Crystal & Symmetry & Case & Theory & Remark & Result \\
\hline
Mn2Ga3 & P-3m1 & -2.4% biaxial strain in the (0001) plane & DFT-PBEsol & - & elastic strain energy 17.77 meV per atom; mean in-plane stress σ_∥ (positive = tensile) -8.681 GPa \\
orthorhombic Co5CuIn6 & Cmmm & - & DFT-HSE06 & - & net magnetic moment μ 0.6 Bohr magnetons per atom \\
monoclinic AgGaS3Zn & Cm & under biaxial strain of +2% in the (001) plane, other dimensions fixed & DFT (LDA) & doubtful & directional harmonic mean hole mass ⟨1/m_h*⟩⁻¹ 1.173 m_0 \\
LuTiTaO6 & P-31c & - & DFT-PBEsol & - & Debye temperature from elastic constants 480.1 K \\
rhombohedral Mg2O8Sb2Sr & R-3 & - & r²SCAN0 & - & computed minimum direct band gap 4.993 eV \\
monoclinic Co3CuS4Se4 & C2/m & - & r²SCAN+rVV10 & - & theoretical density 5.663 g/cm3; average nearest-neighbor distance 2.274 Å; a 9.652 Å; lattice parameter b 6.899 Å; length of lattice vector c 7.673 Å; interaxial angle β in the conventional cell 128.2 ° \\
tetragonal NbTaW6 & P4/mmm & - & vdW-DF3-opt1 & - & volume per atom 16 A^3/atom \\
hexagonal Al2Ga6Lu & P6/mmm & - & rSCAN & doubtful: the k-mesh, or the interpolation on it, may be too coarse & N(E) within ~0.2 eV of E_F 0.336 states/eV per atom \\
tetragonal Cu5MgSn & P4/mmm & at the lattice parameters of MgPt5Sn & DFT-PBEsol & - & N(E) within ~0.2 eV of E_F 0.363 states/eV per atom \\
tetragonal IrTi2 & I4/mcm & at the lattice parameters of Zr2Ir & DFT-r2SCAN & - & computed band-gap energy 0.0 eV \\
monoclinic Al2N4TaZr & P2/m & - & RPA@r²SCAN & - & ΔH_f -1.3 eV atom⁻¹ \\
orthorhombic AgIr2PtW4 & Pmm2 & (001)-plane biaxial strain: +0.5% & DFT-r2SCAN & - & longest Ir–X distance (X = first-shell neighbor) 2.848 Å; (001) out-of-plane strain -0.357 % \\